Formula & Symmetry & System & Functional & Result \\
\hline
Zr7B10S2 & P-3m1 & - & phonons alone in r²SCAN, at 300 K & electron mean free path λ at room temperature (r2SCAN) 29.3 nm \\
ZnCo3S4 & P-4m2 & - & Boltzmann equation in r²SCAN & coherence fraction κ$_C$/(κ$_P$ + κ$_C$) at room temperature from r2SCAN BTE calculations 0.39 %; average relative linewidth ⟨Γ/ω⟩ at room temperature from the r2SCAN phonon Boltzmann equation 1.10 % \\
PbBiFeTiO$_6$ & R3 & - & r²SCAN+U, with HSE06's ε∞ & maximum longitudinal piezoelectric voltage coefficient 103.6 mV m/N; maximum thickness-mode coupling k_t² for longitudinal bulk acoustic waves 39.9 %; max. thickness-shear k² 58.4 %; max. harvester FoM e$_{31}$,f²/ε 43.6 GPa \\
Cu$_3$AuO$_2$ & R$\bar{3}$m & - & r²SCAN+U & cell volume per atom 14 Å^3/atom \\
YAl$_3$O$_6$ & C2/m & temperature: 300, grain: 20 & DFT-r2SCAN & phonon thermal conductivity κ$_{ph}$ in the direction where it is highest, from the Boltzmann equation with r2SCAN at room temperature 16.78 W m-1 K-1; directionally averaged lattice thermal conductivity κ$_l$ at room temperature for a monoisotopic composition (Peierls–Boltzmann equation, r2SCAN) 15.61 W m-1 K-1; four-phonon scattering rate of heat-carrying phonons normalized to their total rate at room temperature (Boltzmann equation, r2SCAN functional) 3.1 %; Λ$_{50}$ at room temperature (phonon BTE, r2SCAN) 18.5 nm; BTE-calculated LTC along the a axis at room temperature using r2SCAN 16.75 W m-1 K-1; lattice thermal conductivity along the b axis at room temperature (BTE, r2SCAN) 16.07 W m-1 K-1 \\
Ge$_9$O$_3$N$_{10}$ & P6$_3$ & - & DFT-r2SCAN & density 4.98 g/cc; decomposition energy ΔE$_d$ (compound minus competing phases) 83 meV per atom; cohesive energy per atom 4.57 eV per atom \\
Mg$_4$Zr$_{15}$O$_{34}$ & P$\bar{1}$ & temperature: 300 & DFT-r2SCAN & κ$_L$ along c at room temperature (r2SCAN-BTE) 1.84 W m-1 K-1 \\
TiNbB$_4$ & P6/mmm & - & DFT-r2SCAN & cell volume per atom 9 Å^3/atom \\
Cu$_6$TaNbTe$_8$ & F$\bar{4}$3m & temperature: 300 & DFT-r2SCAN & phonon thermal conductivity κ$_{ph}$ in the direction where it is highest, from the Boltzmann equation with r2SCAN at room temperature 4.39 W m-1 K-1; directionally averaged lattice thermal conductivity κ$_l$ at room temperature for a monoisotopic composition (Peierls–Boltzmann equation, r2SCAN) 4.45 W m-1 K-1; four-phonon scattering rate of heat-carrying phonons normalized to their total rate at room temperature (Boltzmann equation, r2SCAN functional) 7.1 %; Λ$_{50}$ at room temperature (phonon BTE, r2SCAN) 85.1 nm; BTE-calculated LTC along the a axis at room temperature using r2SCAN 4.39 W m-1 K-1; lattice thermal conductivity along the b axis at room temperature (BTE, r2SCAN) 4.39 W m-1 K-1 \\
FeV$_2$S$_4$ & C2/m & - & DFT-r2SCAN & cell volume per atom 17 Å^3/atom \\
HfWRe$_2$N$_6$ & Cmcm & - & Boltzmann equation in r²SCAN & coherence fraction κ$_C$/(κ$_P$ + κ$_C$) at room temperature from r2SCAN BTE calculations 0.90 %; κ$_{ph}$ anisotropy ratio (max/min, 300 K, r2SCAN-BTE) 4.17; smallest principal value of the lattice thermal conductivity tensor at room temperature from the Boltzmann transport equation with r²SCAN 11.00 W m-1 K-1; average relative linewidth ⟨Γ/ω⟩ at room temperature from the r2SCAN phonon Boltzmann equation 0.44 %; isotropic average of the lattice thermal conductivity at room temperature at the r2SCAN level 32.8 W m-1 K-1 \\
NiSn(BO$_3$)$_2$ & R$\bar{3}$ & temperature: 300 & Boltzmann equation in r²SCAN+U & mean fractional linewidth ⟨Γ/ω⟩ at room temperature from the r2SCAN+U phonon Boltzmann equation 0.90 %; off-diagonal share of the phonon thermal conductivity at room temperature in an r2SCAN+U BTE calculation 1.00 % \\
Eu$_2$Cu$_3$Ag$_6$In$_8$ & R$\bar{3}$m & - & PBEsol, at 300 K with vibrations & mean atomic volume at room temperature from the PBEsol functional with lattice vibrations 20.10 Å^3/atom \\
Sc$_3$In$_2$Te$_6$ & C2/m & - & r²SCAN+rVV10 & formation energy -1.1 eV per atom \\
BiRuTe & P2$_1$/c & temperature: 600, bands: hse06, carriers: holes, doping: 19 & r²SCAN's bands fitted to HSE06's (with spin-orbit coupling) & HSE06+SOC band gap of the bands used 0.72 eV \\
half-Heusler HfCoAs & - & temperature: 300 & DFT-r2SCAN & κ$_L$ along c at room temperature (r2SCAN-BTE) 20.22 W m-1 K-1 \\